DFT results

Within RPBE, intragranular diffusion of Th in bulk Ir (remark: the same calculation in r2SCAN missed its lab check) is found to have an activation energy for migration of the Th–vacancy pair on Ir sites of 2.35 eV.